According to r²SCAN, a neutral As vacancy in Tl3AsSe3 (R3m) (28-atom cell, from the pure elements) has a formation energy of 1.84 eV.
According to PBE, a neutral missing silver atom (v_Ag) in cubic Ag2O (Pn-3m) (Ag-rich case, periodic cell with 24 atoms) (remark: doubtful: it includes the strain energy of another functional's geometry) has a formation energy of 0.08 eV.
At the LDA level, a neutral arsenic-on-gallium antisite (As_Ga) in GaAs (Ga-rich case, periodic cell with 32 atoms) (remark: doubtful: it includes the strain energy of another functional's geometry) shows a formation energy of 2.57 eV.
At the RPBE level, a neutral missing silicon atom (v_Si) (next to 4 Ge) in trigonal Ge2Si (P3m1) (Si-rich case, periodic cell with 36 atoms) (remark: doubtful: it includes the strain energy of another functional's geometry) shows a formation energy of 2.16 eV.
At the PET-OMat-S (machine-learned potential) level, a neutral P-on-In antisite (next to 3 P and 1 Sb) in In2PSb (R3m) (28-atom cell, from the pure elements) shows a formation energy of 2.04 eV.
According to PBEsol, a neutral Ga-on-Cd antisite in spinel CdGa2O4 (Fd-3m) (28-atom cell, from the pure elements) has a formation energy of -0.63 eV.
At the AM05 level, a neutral missing silicon atom (v_Si) (site 1 of 5) in trigonal SnSi5C6 (P3m1) (36-atom supercell, elemental reference states) (remark: doubtful: it includes the strain energy of another functional's geometry) shows a formation energy of 7.47 eV.
At the PBE level, a neutral missing phosphorus atom (v_P) (next to 4 Ta and 2 W) in orthorhombic MoWTaP3 (Amm2) (30-atom supercell, elemental reference states) (remark: doubtful: it includes the strain energy of another functional's geometry) shows a formation energy of 3.42 eV.